Relaxed structures from a DFT study of these cases:
- an O vacancy with added 2 H near the interface of SiO2 on 4H-SiC(11-20)
- an O vacancy near the interface of SiO2 on 4H-SiC(11-20)

They can include metastable forms and reference structures, such as a clean host or a free molecule. Learned potentials proposed many of the starting structures, and made any amorphous part.

A periodic cell (C80H6O56Si106, charge +1, net moment 1 μB), relaxed in r2SCAN:
248
Lattice="10.6618 0 0 0 10.0772 0 0.455 0.5969 26.1351" pbc="T T T"
C 8.109 2.128 0.509
Si 2.808 0.177 0.62
C 2.833 2.096 0.575
C 6.423 9.535 0.599
Si 8.125 0.225 0.697
Si 4.578 5.207 0.714
C 4.562 7.096 0.656
C 10.059 7.232 0.721
Si 6.353 7.639 0.652
C 1.093 9.525 0.746
Si 1.027 2.646 0.757
Si 6.335 2.737 0.757
C 0.94 4.541 0.768
C 6.342 4.609 0.804
Si 9.928 5.363 0.771
Si 1.185 7.68 0.871
Si 9.029 2.737 2.123
Si 0.132 0.178 2.213
Si 5.455 0.159 2.15
C 5.47 2.046 2.246
Si 3.706 2.679 2.177
C 3.693 4.562 2.234
C 7.279 7.117 2.211
Si 3.726 7.722 2.244
Si 9.056 7.779 2.218
C 3.681 9.627 2.192
C 9.02 9.666 2.215
C 0.128 2.062 2.251
C 9.035 4.628 2.257
Si 1.919 5.17 2.278
Si 7.257 5.232 2.296
C 1.99 7.04 2.359
Si 2.809 0.17 3.742
Si 8.136 0.197 3.746
C 2.803 2.063 3.734
C 8.144 2.09 3.71
C 6.366 9.618 3.715
Si 1.022 2.682 3.784
Si 6.361 2.684 3.769
C 1.026 4.564 3.811
C 6.358 4.575 3.804
Si 4.586 5.202 3.775
Si 9.919 5.215 3.794
C 4.62 7.102 3.77
C 9.924 7.117 3.772
Si 1.044 7.721 3.812
Si 6.388 7.734 3.754
C 1.036 9.611 3.755
Si 0.144 0.164 5.298
Si 5.474 0.163 5.273
C 0.14 2.055 5.319
C 5.474 2.056 5.303
Si 3.696 2.68 5.285
Si 9.028 2.689 5.28
C 3.697 4.569 5.315
C 9.029 4.576 5.324
Si 1.923 5.199 5.33
Si 7.253 5.205 5.324
C 1.931 7.095 5.341
C 7.263 7.101 5.302
Si 3.709 7.721 5.301
Si 9.034 7.73 5.304
C 3.698 9.61 5.289
C 9.024 9.621 5.29
Si 2.81 0.158 6.831
Si 8.14 0.163 6.829
C 2.808 2.053 6.835
C 8.139 2.057 6.83
Si 6.361 2.676 6.837
Si 4.589 5.196 6.85
C 4.594 7.091 6.841
C 9.924 7.096 6.848
Si 6.369 7.718 6.833
C 1.032 9.606 6.845
C 6.363 9.605 6.823
Si 1.031 2.677 6.855
C 1.034 4.565 6.869
C 6.364 4.566 6.86
Si 9.921 5.2 6.852
Si 1.039 7.718 6.86
C 5.473 2.046 8.376
C 10.804 2.051 8.404
Si 3.694 2.668 8.375
Si 9.029 2.673 8.373
C 3.7 4.558 8.397
C 9.032 4.562 8.39
Si 1.925 5.192 8.4
Si 7.257 5.194 8.384
C 1.929 7.088 8.399
C 7.261 7.087 8.377
Si 3.705 7.71 8.371
Si 9.036 7.714 8.378
C 3.697 9.599 8.379
C 9.028 9.602 8.374
Si 5.474 10.228 8.364
Si 10.805 10.234 8.383
C 2.802 2.039 9.919
C 8.14 2.043 9.919
Si 1.03 2.669 9.947
Si 6.362 2.662 9.906
C 1.04 4.557 9.949
C 6.367 4.551 9.931
Si 4.59 5.183 9.93
Si 9.928 5.188 9.916
C 4.598 7.077 9.905
C 9.932 7.082 9.922
Si 1.041 7.711 9.928
Si 6.375 7.705 9.905
C 1.027 9.601 9.931
C 6.361 9.591 9.91
Si 2.804 10.223 9.918
Si 8.139 10.224 9.907
C 5.462 2.035 11.435
Si 7.27 5.178 11.443
C 7.291 7.066 11.444
Si 3.708 7.693 11.427
Si 5.459 10.216 11.441
C 10.803 2.056 11.521
Si 3.684 2.648 11.453
Si 9.029 2.657 11.454
C 3.699 4.534 11.485
C 9.043 4.548 11.462
Si 1.932 5.188 11.482
C 1.934 7.081 11.47
Si 9.062 7.709 11.454
C 3.689 9.584 11.471
C 9.025 9.593 11.45
Si 10.802 10.234 11.47
C 4.651 7.004 12.905
Si 6.386 7.689 12.943
C 2.782 2.029 12.988
C 8.102 2.005 12.984
Si 6.353 2.628 12.975
C 6.366 4.521 13.018
Si 4.593 5.138 13.014
Si 9.951 5.204 12.969
C 9.955 7.083 13.017
Si 1.079 7.726 13.017
C 1.012 9.6 13.016
C 6.335 9.56 12.97
Si 2.784 10.215 13.015
Si 8.102 10.181 12.977
Si 1.042 2.694 13.082
C 1.079 4.594 13.067
C 5.369 1.905 14.346
Si 8.971 2.675 14.446
Si 7.313 5.259 14.413
Si 3.855 7.641 14.4
Si 3.662 2.58 14.529
C 9.026 4.564 14.503
C 7.251 7.095 14.536
Si 9.029 7.665 14.544
C 3.735 9.476 14.502
C 8.991 9.517 14.477
Si 5.472 10.163 14.533
Si 10.705 10.187 14.513
C 10.719 2.007 14.591
Si 1.957 5.316 14.608
C 2.071 7.184 14.553
C 3.71 4.509 14.651
H 8.501 9.905 15.377
H 2.95 2.064 15.716
H 6.288 4.961 15.73
O 4.787 7.172 15.725
O 0.947 5.027 15.849
O 3.104 9.42 15.846
O 6.202 9.438 15.829
Si 10.005 5.283 15.946
O 9.692 6.89 15.876
O 0.588 9.462 15.869
O 8.444 2.303 15.975
O 0.338 2.406 15.996
Si 6.296 7.809 15.989
Si 1.792 8.386 15.99
Si 4.761 4.546 16.184
O 5.328 3.071 16.607
Si 9.687 2.763 16.953
O 9.572 4.386 17.233
H 4.913 2.584 17.334
O 6.916 7.444 17.442
O 1.625 7.602 17.382
O 4.256 5.189 17.57
O 9.727 2.027 18.35
Si 7.125 8.159 18.914
O 8.556 8.929 18.939
Si 1.669 7.888 18.975
O 3.939 3.023 19.129
Si 4.49 4.544 19.062
O 5.809 9.089 19.08
O 3.226 8.223 19.226
O 0.554 9.014 19.32
O 6.064 4.488 19.372
O 3.823 0.548 19.569
Si 4.384 9.152 19.843
Si 9.289 2.156 19.903
O 1.358 6.595 19.905
O 7.744 2.588 20.005
Si 9.761 9.264 19.998
O 3.7 5.439 20.101
Si 3.321 1.928 20.167
O 1.726 2.151 20.197
O 7.16 7.164 20.166
O 9.574 0.703 20.503
Si 6.881 3.803 20.607
O 10.139 3.238 20.736
Si 2.371 5.837 20.926
Si 0.969 3.056 21.314
O 7.751 4.955 21.301
O 9.675 8.42 21.363
O 4.57 8.741 21.393
O 1.637 4.521 21.478
Si 7.144 6.418 21.604
O 3.739 1.986 21.719
O 5.872 3.303 21.734
O 5.609 6.425 22.137
O 2.944 6.767 22.122
Si 4.391 7.469 22.392
Si 5.023 2.291 22.641
O 1.026 2.32 22.764
O 8.075 7.047 22.757
Si 8.968 8.391 22.815
O 5.874 0.971 22.957
O 7.97 9.618 23.11
Si 7.164 0.696 23.904
O 8.059 2.052 23.912
O 4.47 7.982 23.911
O 10.132 8.313 23.94
O 4.557 2.962 24.017
O 10.045 3.773 24.031
Si 0.865 3.14 24.155
O 2.23 4.03 24.331
O 7.597 4.581 24.419
Si 8.645 3.319 24.734
Si 3.646 3.692 25.117
Si 3.983 8.384 25.385
Si 10.312 8.995 25.391
O 6.472 10.487 25.366
O 4.315 5.123 25.528
Si 7.775 5.808 25.496
O 7.461 7.432 25.46
O 0.982 9.965 25.516
O 3.885 10.02 25.484
O 9.16 10.131 25.512
O 0.768 2.458 25.625
H 6.018 2.896 25.73
O 9.386 5.655 25.669
O 2.496 7.761 25.689
H 1.923 5.538 26.035

A periodic cell (C80H6O56Si106, charge -1, net moment 1 μB), relaxed in r2SCAN:
248
Lattice="10.6618 0 0 0 10.0772 0 0.455 0.5969 26.1351" pbc="T T T"
C 8.109 2.114 0.511
Si 2.807 0.157 0.625
C 2.82 2.079 0.583
C 6.422 9.519 0.604
Si 8.123 0.209 0.71
Si 4.576 5.187 0.72
C 4.554 7.075 0.657
C 10.054 7.222 0.732
Si 6.344 7.625 0.666
Si 1.017 2.63 0.756
Si 6.332 2.72 0.763
C 0.934 4.528 0.767
C 6.34 4.593 0.811
Si 9.924 5.35 0.782
C 1.093 9.513 0.752
Si 1.183 7.667 0.883
Si 9.02 2.724 2.13
Si 5.446 0.137 2.153
Si 0.129 0.166 2.218
C 0.116 2.048 2.243
C 5.46 2.029 2.245
Si 3.694 2.664 2.183
C 3.683 4.546 2.232
C 7.269 7.101 2.217
Si 9.043 7.766 2.233
C 3.675 9.609 2.189
C 9.014 9.653 2.221
C 9.027 4.614 2.258
Si 1.909 5.154 2.283
Si 7.249 5.219 2.308
Si 3.722 7.709 2.252
C 1.98 7.025 2.366
Si 2.796 0.157 3.739
C 2.789 2.048 3.729
C 8.129 2.078 3.707
C 6.351 9.607 3.717
Si 8.12 0.184 3.757
Si 1.008 2.669 3.782
Si 6.346 2.672 3.776
C 1.011 4.55 3.808
C 6.345 4.562 3.805
Si 4.573 5.19 3.78
Si 9.905 5.204 3.802
C 4.604 7.089 3.775
C 9.906 7.104 3.778
Si 1.026 7.71 3.823
Si 6.371 7.726 3.76
C 1.023 9.599 3.754
Si 0.123 0.146 5.302
Si 5.459 0.155 5.28
C 0.119 2.041 5.309
C 5.454 2.046 5.304
Si 3.677 2.668 5.282
Si 9.007 2.679 5.284
C 3.68 4.558 5.31
C 9.009 4.566 5.322
Si 1.905 5.19 5.334
Si 7.232 5.194 5.334
C 1.91 7.082 5.343
C 7.239 7.091 5.309
Si 3.687 7.71 5.309
Si 9.013 7.722 5.314
C 3.68 9.598 5.286
C 9.005 9.61 5.293
C 2.782 2.042 6.816
C 8.111 2.046 6.824
Si 6.336 2.667 6.846
C 4.568 7.081 6.841
Si 6.342 7.711 6.845
C 1.007 9.597 6.844
C 6.338 9.597 6.826
Si 2.786 10.223 6.832
Si 8.113 10.23 6.831
Si 1.004 2.667 6.85
C 1.011 4.555 6.861
C 6.339 4.556 6.863
Si 4.564 5.189 6.852
Si 9.897 5.19 6.855
C 9.895 7.086 6.853
Si 1.011 7.711 6.861
C 5.441 2.038 8.383
C 10.768 2.041 8.389
Si 3.663 2.662 8.359
Si 8.995 2.667 8.371
C 3.672 4.551 8.387
C 9.003 4.554 8.383
Si 1.897 5.183 8.396
Si 7.227 5.187 8.399
C 1.896 7.079 8.396
C 7.227 7.08 8.384
Si 3.675 7.703 8.375
Si 9.001 7.707 8.386
C 3.667 9.588 8.372
C 8.995 9.595 8.378
Si 5.441 10.218 8.373
Si 10.773 10.227 8.383
C 2.764 2.028 9.877
C 8.095 2.037 9.91
Si 0.99 2.661 9.932
Si 6.32 2.66 9.932
C 1.004 4.548 9.934
C 6.337 4.548 9.937
Si 4.562 5.174 9.929
Si 9.887 5.184 9.916
C 4.564 7.066 9.904
C 9.895 7.077 9.922
Si 1.007 7.703 9.928
Si 6.338 7.703 9.916
C 0.991 9.593 9.926
C 6.321 9.591 9.921
Si 2.771 10.211 9.906
Si 8.1 10.219 9.913
Si 3.647 2.652 11.396
Si 8.969 2.662 11.45
C 8.995 4.548 11.446
Si 3.675 7.674 11.431
C 5.42 2.035 11.481
C 10.737 2.047 11.493
C 3.672 4.532 11.472
Si 1.903 5.179 11.468
Si 7.22 5.179 11.472
C 1.898 7.071 11.459
C 7.244 7.076 11.455
Si 9.016 7.707 11.459
C 3.654 9.562 11.453
C 8.976 9.592 11.455
Si 5.416 10.22 11.463
Si 10.75 10.226 11.464
C 2.688 1.984 12.838
Si 9.914 5.195 12.947
C 4.614 6.995 12.914
C 8.051 2.013 12.987
Si 0.977 2.69 13.038
Si 6.298 2.662 13.047
C 6.338 4.536 13.04
C 1.031 4.586 13.021
Si 4.558 5.117 13.045
C 9.915 7.079 13.006
Si 1.037 7.711 13.004
Si 6.35 7.696 12.973
C 0.965 9.584 13.007
C 6.275 9.597 13.008
Si 2.735 10.186 12.973
Si 8.053 10.191 12.987
Si 3.517 2.519 14.334
Si 8.952 2.696 14.422
Si 3.829 7.647 14.408
C 9.035 4.569 14.455
Si 7.266 5.217 14.534
C 7.213 7.099 14.538
C 2.039 7.171 14.527
Si 8.977 7.656 14.532
C 3.692 9.496 14.483
C 8.952 9.515 14.473
Si 10.665 10.173 14.51
C 5.317 2.042 14.581
C 10.692 1.992 14.58
C 3.601 4.438 14.593
Si 1.913 5.286 14.559
Si 5.417 10.208 14.597
H 8.465 9.898 15.377
H 2.818 1.912 15.481
O 4.735 7.23 15.749
H 6.703 4.768 15.815
O 0.918 5.026 15.821
O 3.026 9.441 15.811
O 8.409 2.307 15.945
O 5.403 2.765 15.878
Si 9.975 5.275 15.901
O 9.664 6.886 15.861
Si 1.752 8.368 15.949
O 0.525 9.424 15.871
O 6.163 9.444 15.861
O 0.299 2.391 15.996
Si 6.264 7.798 15.989
Si 4.258 3.94 16.278
Si 9.635 2.772 16.928
H 3.07 3.392 16.952
O 9.552 4.391 17.21
O 1.672 7.572 17.346
O 6.954 7.451 17.433
O 4.883 4.861 17.465
O 9.6 2.04 18.336
Si 1.779 7.831 18.93
Si 7.232 8.091 18.912
Si 4.791 4.445 19.026
O 8.658 8.882 18.957
O 3.332 8.189 19.181
O 5.939 9.026 19.168
O 4.136 2.995 19.272
O 0.668 8.939 19.329
O 6.311 4.394 19.522
O 3.954 0.497 19.557
O 1.503 6.511 19.834
Si 4.48 9.099 19.843
Si 9.382 2.122 19.929
O 3.912 5.488 19.872
Si 9.881 9.221 19.989
O 7.317 7.053 20.144
Si 3.455 1.862 20.178
O 1.849 2.025 20.172
O 7.859 2.45 20.322
O 9.782 0.673 20.471
O 10.303 3.237 20.642
Si 7.011 3.723 20.81
Si 2.592 5.754 20.771
Si 1.119 3.002 21.24
O 1.914 4.406 21.322
O 9.775 8.406 21.372
O 4.609 8.709 21.407
O 7.88 4.897 21.472
Si 7.262 6.38 21.617
O 3.809 1.88 21.751
O 5.909 3.315 21.889
O 3.087 6.644 22.031
O 5.726 6.423 22.143
Si 4.47 7.422 22.383
Si 5.052 2.23 22.7
O 1.076 2.347 22.73
O 8.157 7.059 22.77
Si 9.049 8.395 22.811
O 5.929 0.92 22.972
O 8.055 9.629 23.091
Si 7.225 0.671 23.914
O 8.091 2.046 23.917
O 4.457 7.925 23.91
O 10.057 3.766 24.017
O 10.189 8.31 23.954
O 4.528 2.858 24.072
Si 0.884 3.145 24.131
O 2.244 4.038 24.323
O 7.605 4.568 24.43
Si 8.664 3.314 24.746
Si 3.641 3.666 25.135
Si 3.979 8.358 25.385
Si 10.318 8.986 25.411
O 6.498 10.462 25.358
O 4.331 5.093 25.524
Si 7.774 5.795 25.509
O 7.456 7.417 25.467
O 0.981 9.958 25.521
O 3.883 9.996 25.48
O 9.156 10.114 25.516
O 0.781 2.454 25.599
H 6.024 2.884 25.728
O 9.387 5.643 25.672
O 2.487 7.746 25.692
H 1.915 5.526 26.034

A periodic cell (C80H6O56Si106, charge -1, net moment 1 μB), relaxed in r2SCAN:
248
Lattice="10.6618 0 0 0 10.0772 0 0.455 0.5969 26.1351" pbc="T T T"
C 8.097 2.099 0.512
Si 2.796 0.136 0.609
C 2.824 2.06 0.577
C 4.539 7.061 0.649
C 6.406 9.51 0.602
Si 8.112 0.194 0.702
Si 4.563 5.174 0.714
C 10.036 7.207 0.727
Si 6.329 7.615 0.653
C 1.072 9.499 0.73
Si 1.022 2.623 0.772
Si 6.324 2.709 0.767
C 0.928 4.518 0.762
C 6.329 4.582 0.806
Si 9.913 5.339 0.774
Si 1.159 7.657 0.881
Si 9.021 2.719 2.13
Si 5.441 0.132 2.15
Si 0.126 0.163 2.209
Si 3.695 2.657 2.182
C 3.679 4.541 2.231
C 7.262 7.098 2.205
Si 3.715 7.707 2.244
Si 9.036 7.762 2.224
C 3.668 9.605 2.179
C 9.009 9.65 2.214
C 0.12 2.046 2.258
C 5.459 2.025 2.254
C 9.025 4.61 2.255
Si 1.906 5.154 2.278
Si 7.246 5.216 2.298
C 1.973 7.025 2.36
Si 2.797 0.159 3.734
C 2.795 2.052 3.736
C 8.136 2.083 3.711
Si 6.371 7.731 3.749
C 1.024 9.604 3.747
C 6.353 9.612 3.714
Si 8.123 0.19 3.754
Si 1.014 2.674 3.79
Si 6.353 2.677 3.777
C 1.015 4.556 3.807
C 6.35 4.568 3.802
Si 4.577 5.196 3.774
Si 9.908 5.209 3.794
C 4.605 7.093 3.765
C 9.907 7.109 3.769
Si 1.029 7.717 3.818
Si 0.135 0.159 5.297
Si 5.471 0.169 5.281
C 0.133 2.055 5.32
C 5.469 2.06 5.31
Si 3.691 2.682 5.287
Si 9.021 2.692 5.285
C 3.693 4.571 5.309
C 9.021 4.579 5.319
Si 1.918 5.204 5.327
Si 7.244 5.209 5.325
C 1.921 7.097 5.335
C 7.249 7.106 5.298
Si 3.697 7.724 5.298
Si 9.023 7.736 5.306
C 3.69 9.613 5.282
C 9.016 9.624 5.288
Si 2.806 0.172 6.833
Si 8.131 0.173 6.827
C 2.804 2.066 6.83
C 8.133 2.068 6.83
Si 6.356 2.689 6.849
Si 4.585 5.211 6.846
Si 9.918 5.214 6.847
C 4.585 7.105 6.831
C 9.914 7.109 6.842
Si 6.361 7.734 6.838
C 1.026 9.62 6.84
C 6.356 9.619 6.824
Si 1.026 2.69 6.855
C 1.032 4.578 6.859
C 6.359 4.579 6.86
Si 1.029 7.734 6.853
C 5.47 2.068 8.391
C 10.8 2.074 8.399
Si 3.692 2.693 8.371
Si 9.025 2.697 8.373
C 3.701 4.582 8.387
C 9.034 4.585 8.377
Si 1.926 5.216 8.39
Si 7.258 5.218 8.389
C 1.923 7.111 8.387
C 7.254 7.111 8.375
Si 3.702 7.736 8.369
Si 9.027 7.739 8.376
C 3.693 9.621 8.372
C 9.022 9.627 8.374
Si 5.468 10.247 8.371
Si 10.802 10.259 8.384
C 2.802 2.069 9.905
C 8.133 2.076 9.916
Si 1.028 2.702 9.94
Si 6.359 2.698 9.932
C 1.045 4.589 9.932
C 6.378 4.588 9.931
Si 4.604 5.216 9.921
Si 9.928 5.223 9.902
C 4.597 7.109 9.895
C 9.927 7.117 9.91
Si 1.04 7.743 9.92
Si 6.371 7.742 9.908
C 1.024 9.633 9.925
C 6.355 9.63 9.921
Si 2.803 10.251 9.91
Si 8.135 10.259 9.912
Si 3.691 2.698 11.429
Si 9.017 2.707 11.45
C 9.048 4.594 11.435
C 7.283 7.123 11.448
Si 3.712 7.73 11.419
Si 9.056 7.754 11.45
C 5.464 2.081 11.482
C 10.789 2.095 11.505
C 3.728 4.58 11.466
Si 1.96 5.227 11.458
Si 7.27 5.225 11.461
C 1.938 7.12 11.45
C 3.69 9.619 11.46
C 9.017 9.638 11.451
Si 5.457 10.267 11.465
Si 10.791 10.273 11.463
C 2.759 2.056 12.913
Si 10.001 5.249 12.919
C 4.655 7.06 12.902
C 8.1 2.062 12.988
Si 1.04 2.744 13.049
Si 6.345 2.71 13.037
C 1.113 4.642 13.016
C 6.397 4.587 13.031
Si 4.616 5.183 13.027
C 9.958 7.131 12.993
Si 1.076 7.77 12.993
Si 6.393 7.75 12.969
C 1.012 9.641 13.003
C 6.317 9.651 13.012
Si 8.096 10.239 12.985
Si 2.78 10.258 12.99
Si 3.578 2.628 14.433
Si 9.017 2.746 14.414
C 9.153 4.614 14.41
Si 3.852 7.728 14.38
Si 7.398 5.258 14.486
C 7.251 7.138 14.542
C 2.074 7.242 14.518
Si 9.02 7.705 14.526
C 3.73 9.573 14.493
C 8.997 9.564 14.468
Si 10.71 10.225 14.505
C 10.751 2.04 14.576
C 5.38 2.124 14.591
C 3.684 4.533 14.593
Si 1.987 5.359 14.563
Si 5.462 10.281 14.604
H 8.511 9.946 15.373
H 2.904 2.112 15.641
O 4.734 7.325 15.728
O 5.567 2.911 15.834
H 7.051 4.706 15.778
O 0.994 5.081 15.821
O 9.711 6.927 15.849
O 3.056 9.503 15.821
O 8.477 2.363 15.938
Si 10.049 5.321 15.881
O 0.558 9.482 15.873
O 6.214 9.501 15.855
O 0.365 2.44 15.986
Si 6.273 7.853 15.973
Si 1.782 8.424 15.956
Si 4.707 4.324 16.154
H 5.62 5.345 16.612
Si 9.706 2.82 16.921
O 9.615 4.441 17.19
O 1.647 7.605 17.337
O 3.796 4.17 17.502
O 6.846 7.484 17.452
O 9.697 2.083 18.327
Si 1.674 7.724 18.943
Si 7.039 8.142 18.931
Si 4.31 4.011 19.019
O 8.508 8.842 18.982
O 5.722 9.093 19.141
O 3.278 7.848 19.238
O 5.892 4.288 19.267
O 0.56 8.853 19.335
O 4.116 2.47 19.406
O 1.297 6.413 19.828
O 3.354 10.21 19.813
Si 9.219 2.084 19.867
Si 4.292 8.92 19.892
O 7.656 2.449 19.987
O 3.475 4.955 20.005
Si 9.763 9.164 19.983
O 7.031 7.11 20.165
O 1.667 2.114 20.292
O 9.592 0.626 20.413
Si 3.192 1.606 20.374
Si 6.734 3.663 20.519
O 10.018 3.137 20.786
Si 2.287 5.623 20.853
O 7.622 4.833 21.183
Si 0.841 2.981 21.378
O 9.676 8.367 21.377
O 4.59 8.535 21.427
O 1.431 4.468 21.576
Si 7.081 6.3 21.566
O 5.731 3.176 21.672
O 3.641 1.678 21.919
O 2.946 6.556 22.007
O 5.583 6.238 22.19
Si 4.351 7.271 22.402
Si 4.977 2.17 22.67
O 8.053 6.942 22.691
O 0.935 2.226 22.817
Si 8.938 8.295 22.809
O 5.909 0.906 22.968
O 7.96 9.534 23.121
Si 7.194 0.641 23.915
O 8.087 2.002 23.91
O 4.367 7.822 23.912
O 4.574 2.91 24.034
O 10.085 8.225 23.957
O 10.039 3.764 24.064
Si 0.844 3.093 24.182
O 2.231 3.954 24.321
O 7.587 4.541 24.421
Si 8.636 3.282 24.746
Si 3.645 3.639 25.123
O 7.43 7.398 25.448
Si 3.944 8.319 25.381
Si 10.283 8.95 25.39
O 6.468 10.466 25.366
O 4.304 5.08 25.526
Si 7.755 5.775 25.498
O 0.953 9.925 25.496
O 3.86 9.96 25.462
O 9.133 10.091 25.506
O 0.748 2.426 25.653
H 6.012 2.871 25.736
O 9.366 5.64 25.672
O 2.454 7.716 25.699
H 1.912 5.509 26.028

A periodic cell (C80H6O56Si106, charge -2), relaxed in r2SCAN:
248
Lattice="10.6618 0 0 0 10.0772 0 0.455 0.5969 26.1351" pbc="T T T"
C 8.111 2.111 0.507
Si 2.808 0.153 0.627
C 2.823 2.076 0.583
C 6.416 9.521 0.595
Si 8.121 0.205 0.708
Si 4.576 5.184 0.723
C 4.55 7.069 0.655
C 10.05 7.22 0.73
Si 6.337 7.629 0.669
C 1.091 9.511 0.744
Si 1.022 2.629 0.762
Si 6.332 2.716 0.765
C 0.935 4.526 0.763
C 6.341 4.589 0.811
Si 9.925 5.347 0.784
Si 1.179 7.664 0.884
Si 5.445 0.127 2.147
Si 9.024 2.721 2.131
Si 0.133 0.163 2.214
C 0.119 2.044 2.242
C 5.463 2.024 2.244
Si 3.696 2.661 2.187
C 3.683 4.543 2.231
C 7.265 7.099 2.213
Si 9.038 7.765 2.235
C 3.675 9.605 2.184
C 9.014 9.651 2.215
C 9.029 4.61 2.256
Si 1.908 5.152 2.284
Si 7.251 5.218 2.31
Si 3.723 7.71 2.254
C 1.976 7.023 2.365
Si 2.797 0.153 3.735
C 2.793 2.044 3.73
C 8.133 2.075 3.705
C 1.023 9.596 3.749
C 6.349 9.607 3.716
Si 8.118 0.181 3.76
Si 1.012 2.665 3.783
Si 6.349 2.67 3.776
C 1.011 4.546 3.807
C 6.347 4.561 3.803
Si 4.574 5.188 3.78
Si 9.904 5.203 3.802
C 4.598 7.086 3.775
C 9.9 7.101 3.775
Si 1.021 7.709 3.825
Si 6.365 7.728 3.755
Si 0.124 0.141 5.3
Si 5.462 0.156 5.282
C 0.123 2.037 5.308
C 5.459 2.045 5.303
Si 3.682 2.666 5.282
Si 9.01 2.677 5.286
C 3.683 4.555 5.309
C 9.009 4.564 5.322
Si 1.907 5.188 5.335
Si 7.232 5.194 5.332
C 1.904 7.08 5.341
C 7.232 7.091 5.306
Si 3.681 7.709 5.309
Si 9.007 7.722 5.314
C 3.68 9.597 5.285
C 9.006 9.607 5.291
C 2.786 2.04 6.817
C 8.114 2.043 6.824
Si 6.34 2.665 6.847
C 4.563 7.08 6.839
Si 6.339 7.711 6.845
C 1.008 9.595 6.844
C 6.338 9.596 6.827
Si 2.789 10.222 6.833
Si 8.113 10.226 6.829
Si 1.007 2.666 6.85
C 1.014 4.554 6.859
C 6.34 4.555 6.863
Si 4.564 5.189 6.852
Si 9.899 5.186 6.855
C 9.889 7.084 6.852
Si 1.006 7.71 6.858
C 5.444 2.035 8.383
C 10.772 2.039 8.389
Si 3.667 2.661 8.362
Si 8.998 2.665 8.369
C 3.673 4.549 8.388
C 9.007 4.553 8.383
Si 1.898 5.181 8.393
Si 7.23 5.186 8.401
C 1.89 7.077 8.395
C 7.221 7.079 8.383
Si 3.671 7.703 8.375
Si 8.995 7.707 8.385
C 3.668 9.587 8.374
C 8.995 9.594 8.38
Si 5.442 10.215 8.372
Si 10.774 10.226 8.386
C 2.766 2.024 9.88
C 8.098 2.037 9.911
Si 0.994 2.659 9.931
Si 6.322 2.66 9.931
C 1.005 4.546 9.934
C 6.342 4.547 9.936
Si 4.565 5.17 9.928
Si 9.887 5.184 9.915
C 4.56 7.064 9.903
C 9.891 7.077 9.921
Si 1.005 7.702 9.926
Si 6.334 7.703 9.913
C 0.993 9.591 9.927
C 6.321 9.59 9.925
Si 2.773 10.206 9.908
Si 8.102 10.219 9.915
Si 3.651 2.651 11.394
C 8.997 4.547 11.447
Si 3.672 7.675 11.428
C 5.423 2.034 11.484
C 10.741 2.044 11.493
Si 8.972 2.66 11.452
C 3.673 4.532 11.472
Si 1.904 5.179 11.469
Si 7.222 5.178 11.468
C 1.893 7.069 11.459
C 7.241 7.074 11.453
Si 9.012 7.708 11.457
C 3.654 9.561 11.459
C 8.977 9.591 11.458
Si 5.417 10.22 11.47
Si 10.751 10.225 11.46
C 2.69 1.984 12.841
Si 9.916 5.191 12.946
C 4.614 6.995 12.914
C 8.052 2.01 12.989
Si 0.977 2.69 13.039
Si 6.299 2.66 13.049
C 6.339 4.534 13.041
C 1.033 4.585 13.023
Si 4.557 5.118 13.042
C 9.912 7.076 13.006
Si 1.034 7.712 13
Si 6.353 7.697 12.969
C 0.966 9.583 13.009
C 6.282 9.593 13.014
Si 2.738 10.187 12.978
Si 8.056 10.187 12.99
Si 3.521 2.519 14.333
Si 8.954 2.696 14.42
Si 3.828 7.648 14.404
C 9.036 4.57 14.457
Si 7.266 5.214 14.533
C 7.212 7.095 14.539
C 2.038 7.171 14.526
Si 8.975 7.656 14.528
C 3.692 9.497 14.488
C 8.956 9.514 14.48
Si 10.668 10.172 14.511
C 5.319 2.038 14.58
C 10.693 1.991 14.584
C 3.604 4.438 14.594
Si 1.916 5.286 14.554
Si 5.418 10.209 14.593
H 8.471 9.897 15.385
H 2.824 1.92 15.485
O 4.733 7.226 15.748
H 6.709 4.765 15.817
O 0.92 5.028 15.82
O 3.034 9.431 15.826
O 8.41 2.311 15.947
O 5.402 2.762 15.888
Si 9.977 5.277 15.897
O 9.664 6.887 15.863
Si 1.753 8.367 15.946
O 0.53 9.428 15.878
O 6.159 9.441 15.866
O 0.302 2.387 16.005
Si 6.261 7.796 15.981
Si 4.257 3.938 16.275
Si 9.636 2.776 16.926
H 3.068 3.399 16.958
O 9.558 4.395 17.212
O 1.669 7.567 17.345
O 6.947 7.45 17.433
O 4.879 4.861 17.466
O 9.591 2.047 18.339
Si 1.779 7.826 18.924
Si 7.229 8.09 18.906
Si 4.791 4.44 19.022
O 8.657 8.879 18.957
O 3.333 8.18 19.181
O 5.94 9.029 19.173
O 4.14 2.989 19.275
O 0.671 8.936 19.329
O 6.312 4.389 19.518
O 3.943 0.491 19.554
O 1.503 6.506 19.83
Si 4.478 9.096 19.842
Si 9.379 2.121 19.93
O 3.913 5.48 19.875
Si 9.883 9.217 19.986
O 7.313 7.051 20.139
Si 3.454 1.859 20.179
O 1.848 2.025 20.174
O 7.857 2.448 20.335
O 9.782 0.671 20.466
O 10.302 3.234 20.646
Si 7.008 3.723 20.812
Si 2.591 5.751 20.769
Si 1.117 3 21.245
O 1.911 4.405 21.322
O 9.781 8.401 21.368
O 4.603 8.71 21.407
O 7.877 4.9 21.47
Si 7.257 6.383 21.613
O 3.812 1.871 21.75
O 5.897 3.325 21.885
O 3.084 6.645 22.027
O 5.72 6.424 22.136
Si 4.466 7.423 22.385
Si 5.054 2.23 22.7
O 1.077 2.345 22.732
O 8.151 7.066 22.761
Si 9.051 8.397 22.808
O 5.946 0.927 22.953
O 8.067 9.64 23.071
Si 7.238 0.678 23.906
O 8.101 2.054 23.905
O 4.452 7.922 23.91
O 10.064 3.769 24.015
O 10.186 8.305 23.952
O 4.527 2.851 24.071
Si 0.888 3.145 24.136
O 2.252 4.034 24.317
O 7.61 4.571 24.426
Si 8.668 3.318 24.749
Si 3.645 3.66 25.141
O 6.503 10.465 25.34
Si 3.975 8.354 25.39
Si 10.314 8.983 25.412
O 4.336 5.089 25.519
Si 7.773 5.795 25.514
O 7.451 7.415 25.464
O 0.978 9.952 25.509
O 3.88 9.991 25.473
O 9.15 10.113 25.506
O 0.785 2.454 25.599
H 6.028 2.889 25.725
O 9.387 5.642 25.671
O 2.481 7.742 25.689
H 1.919 5.524 26.032
